Simulation summary

HfV3Nb2N6 [P3m1] | MACE-MPA-0 (machine-learned potential) | softest optical mode frequency at q = 0 (negative if unstable): 24.84 cm-1
Pd3PtGe2Sn2 [Pm] | SevenNet-l3i5 (machine-learned potential) | softest optical mode frequency at q = 0 (negative if unstable): 58.65 cm-1
SiGe [Ama2], +1.5% shear strain between [001] and [010] | MACE-MPA-0 (machine-learned potential) | softest optical mode frequency at q = 0 (negative if unstable): 83.55 cm-1
antifluorite PbMg₂, -2% uniaxial strain parallel to [110] | PET-OMat-S (machine-learned potential) | softest optical mode frequency at q = 0 (negative if unstable): 158.2 cm-1
Hf₂N₂S [P6₃/mmc], -4.5% biaxial strain parallel to (0001) | PET-OMat-S (machine-learned potential) | softest optical mode frequency at q = 0 (negative if unstable): 53.12 cm-1
Au₇LiO₄ [C2/m] | MACE-MPA-0 (machine-learned potential) | softest optical mode frequency at q = 0 (negative if unstable): 24.73 cm-1
SnSi₂Ge₃ [P3m1], -0.5% uniaxial strain parallel to [0001] | LDA | softest optical mode frequency at q = 0 (negative if unstable): 48.69 cm-1
AlGaNP [P3m1], -1% biaxial strain parallel to (0001) | LDA | softest optical mode frequency at q = 0 (negative if unstable): 63.02 cm-1